Simulation summary

compound; space group; system; theory; result
Sr2La2Sb3; I-4, tetragonal; -; r2SCAN; "density 5.67 g/cm³; energy above competing phases 33 meV/atom; cohesive energy 4.05 eV/atom; states at Fermi level 0.66 per eV per atom"
Pb6Bi; R-3m, rhombohedral; -; r2SCAN+rVV10; "density 11.28 g/cm³; energy above competing phases 26 meV/atom; cohesive energy 3.00 eV/atom; states at Fermi level 0.51 per eV per atom"
LiIn3Bi; Cm, monoclinic; -; r2SCAN+rVV10; "density 7.24 g/cm³; energy above competing phases 58 meV/atom; cohesive energy 2.54 eV/atom; states at Fermi level 0.32 per eV per atom"
sodium trithiocarbonate; P-62m, hexagonal; -; r2SCAN; "density 2.05 g/cm³; energy above competing phases 143 meV/atom; cohesive energy 3.65 eV/atom"
BaYbNi2P2; P-3m1, trigonal; -; r2SCAN; "density 7.06 g/cm³; cohesive energy 4.37 eV/atom; states at Fermi level 0.967 per eV per atom"
Sc2W2AlC2N; R-3m, rhombohedral; -; r2SCAN; "density 8.78 g/cm³; energy above competing phases 17 meV/atom; cohesive energy 6.77 eV/atom; states at Fermi level 0.30 per eV per atom"
MgB8O6; R-3m, rhombohedral; -; r2SCAN; "density 2.53 g/cm³; energy above competing phases 260 meV/atom; cohesive energy 6.20 eV/atom"
NaMg4AlP4; C2/m, monoclinic; no spin; r2SCAN; "density 2.27 g/cm³; cohesive energy 3.29 eV/atom"
RbZr4S8; I4/m, tetragonal; -; r2SCAN+rVV10; "density 3.75 g/cm³; energy above competing phases 25 meV/atom; cohesive energy 5.60 eV/atom; states at Fermi level 0.32 per eV per atom"
CdHfF6; Fm-3m, cubic; -; r2SCAN; density 4.50 g/cm³
HfAuAl; P6_3mc, hexagonal; -; r2SCAN; "density 12.18 g/cm³; energy above competing phases -27 meV/atom; cohesive energy 5.10 eV/atom; states at Fermi level 0.22 per eV per atom"
NaSrAs; Pnma, orthorhombic; -; r2SCAN+rVV10; "density 3.84 g/cm³; energy above competing phases 8 meV/atom; cohesive energy 3.11 eV/atom"